Calculated properties

Y3Ga0.25Al0.75C [Pm-3m], random solid solution
functional: DFT-r2SCAN
mixing enthalpy ΔH_mix: 0.2 meV/atom
solid-solution interaction parameter W: 0.005 eV per shared site
ρ_calc: 4.52 g cm⁻³
departure of the cell volume from Vegard's law (positive if larger): 0.0 %

CuGaTe1.25Se0.75 [I-42d], random solid solution
functional: r2SCAN+rVV10
mixing enthalpy ΔH_mix: 17.5 meV/atom
solid-solution interaction parameter W: 0.149 eV per shared site
ρ_calc: 5.89 g cm⁻³
departure of the cell volume from Vegard's law (positive if larger): 0.1 %

BaMg1.5Ag0.5Ge2 [I4/mmm], random solid solution
functional: DFT-r2SCAN
mixing enthalpy ΔH_mix: -6.3 meV/atom
solid-solution interaction parameter W: -0.084 eV per shared site
ρ_calc: 5.11 g cm⁻³
departure of the cell volume from Vegard's law (positive if larger): -0.2 %

IrAs2.25Sb0.75 [Im-3], random solid solution
functional: DFT-r2SCAN
mixing enthalpy ΔH_mix: 49.0 meV/atom
solid-solution interaction parameter W: 0.349 eV per shared site
ρ_calc: 9.03 g cm⁻³
departure of the cell volume from Vegard's law (positive if larger): 0.4 %

Bi0.75Sb0.25O2 [C2/c], random alloy
functional: DFT-r2SCAN
mixing enthalpy ΔH_mix: 1.4 meV/atom
solid-solution interaction parameter W: 0.023 eV per shared site
ρ_calc: 8.68 g cm⁻³
departure of the cell volume from Vegard's law (positive if larger): 0.3 %

PtSe0.229S1.771 [P-3m1], random alloy
functional: r2SCAN+rVV10
mixing enthalpy ΔH_mix: 3.2 meV/atom
solid-solution interaction parameter W: 0.047 eV per shared site
ρ_calc: 7.85 g cm⁻³
departure of the cell volume from Vegard's law (positive if larger): 0.4 %

Ge0.75V0.25S [Pnma], random solid solution
functional: r2SCAN+rVV10
remark: The cell didn't keep the structure that is given, since its atoms moved up to 1.7 Å from their sites and it was strained by 5%, so its values are those of a distorted form
mixing enthalpy ΔH_mix: 98.3 meV/atom
solid-solution interaction parameter W: 1.048 eV per shared site
total spin moment per atom: 0.00 μ_B/atom
ρ_calc: 4.11 g cm⁻³
departure of the cell volume from Vegard's law (positive if larger): 2.4 %

Be0.25Mn0.75Se [F-43m], random alloy
functional: DFT-r2SCAN
mixing enthalpy ΔH_mix: 32.4 meV/atom
solid-solution interaction parameter W: 0.346 eV per shared site
total spin moment per atom: 0.00 μ_B/atom
ρ_calc: 4.47 g cm⁻³
departure of the cell volume from Vegard's law (positive if larger): -0.2 %